Computed values

orthorhombic BaLa2O4 in Cmcm, orthorhombic, neutral La vacancy, 28 atoms per supercell by r2SCAN → total spin magnetic moment of the cell 3 Bohr magnetons, max. atomic spin moment ms 0.556 Bohr magnetons
trigonal InAl4BAs6 in P3m1, trigonal, Ti substituting for In, substitution level 1/4 by r2SCAN (remark: doubtful: the moment doesn't fit the electron count, so bands are partly filled on this k-mesh) → total spin magnetic moment of the cell 0.778 Bohr magnetons, max. atomic spin moment ms 0.636 Bohr magnetons
tetragonal Sc5Al3N8 in P-4, tetragonal, C substituting for N (next to 2 Al and 2 Sc), substitution level 1/16 by PBEsol → total spin magnetic moment of the cell 1 Bohr magnetons, max. atomic spin moment ms 0.472 Bohr magnetons
rhombohedral FrCrSe2 in R3m, rhombohedral, As substituting for Se (site 1 of 2), substitution level 1/14 by mBJ → total spin magnetic moment of the cell 20 Bohr magnetons, max. atomic spin moment ms 2.902 Bohr magnetons
geikielite (MgTiO3) in R-3, Cu substituting for Ti, 1 in 14 by r2SCAN → total spin magnetic moment of the cell 1 Bohr magnetons, max. atomic spin moment ms 0.555 Bohr magnetons
chalcopyrite MgSiAs2, Mn substituting for Si, substitution level 1/8 by PBEsol → total spin magnetic moment of the cell 3 Bohr magnetons, max. atomic spin moment ms 2.863 Bohr magnetons
BeLa3CrS7 in P63, neutral O interstitial, 24-atom cell by PBEsol (remark: not the ground state) → total spin magnetic moment of the cell 6 Bohr magnetons, max. atomic spin moment ms 2.687 Bohr magnetons
monoclinic Mg2Zn4S5Se in Cm, monoclinic, Ga substituting for Zn (site 2 of 4), substitution level 1/12 by r2SCAN (remark: doubtful: the moment doesn't fit the electron count, so bands are partly filled on this k-mesh) → total spin magnetic moment of the cell 0.750 Bohr magnetons, max. atomic spin moment ms 0.201 Bohr magnetons
MgSc2Co in P4/mmm, Zr substituting for Sc, 1 in 16 by HSE06 → total spin magnetic moment of the cell 9.169 Bohr magnetons, max. atomic spin moment ms 1.733 Bohr magnetons
orthorhombic LaGaO3, Ba substituting for La, substitution level 1/8 by RS-DDH → total spin magnetic moment of the cell 1 Bohr magnetons
rhombohedral Bi6MoO12 in R-3, rhombohedral, P substituting for O (next to 2 Bi), substitution level 1/24 by HSE06 → total spin magnetic moment of the cell 1 Bohr magnetons, max. atomic spin moment ms 0.504 Bohr magnetons
cubic Mg3CdSe4 in P-43m, cubic, neutral Cd vacancy, 32 atoms per supercell by LDA → total spin magnetic moment of the cell 2 Bohr magnetons, max. atomic spin moment ms 0.365 Bohr magnetons